Simulation summary

PbTiO3 (Imma) was studied in HSE06, where its theoretical bandgap energy equals 2.91 eV.

ordered Ga0.8Al0.2As (I-4m2) was studied in EV93, where its theoretical bandgap energy equals 1.20 eV. Measurements on Ga0.8Al0.2As (alloy, F-43m) find a band gap of 1.7 eV (film, host layers of quantum well solar cell).

Li4SrBi2 (R-3m) was studied in r2SCANh, where its theoretical bandgap energy equals 1.26 eV.

ScNiGe (P6_3mc) (constrained to the ScNiSn lattice) was studied in PBEsol, where its theoretical bandgap energy equals 0.00 eV.

Within LDA, Ag2CdGeTe2Se2 (C2) (-0.75% biaxial strain in the (100) plane) (remark: doubtful: the gap is so narrow that the bands may be crossed or inverted) is found to have a theoretical bandgap energy of 0.03 eV.

Within HSE06, MoNi3 (Pmmm) is found to have a theoretical bandgap energy of 0.00 eV.

MgHg2ZnSe4 (R3m) (+0.8% [0001] uniaxial strain) was studied in r2SCAN+SOC, where its theoretical bandgap energy equals 0.35 eV.

CsRb2NbSe3Te (Cm) (+3% strain along the [010] axis, no transverse cell relaxation) was studied in AM05, where its theoretical bandgap energy equals 1.84 eV.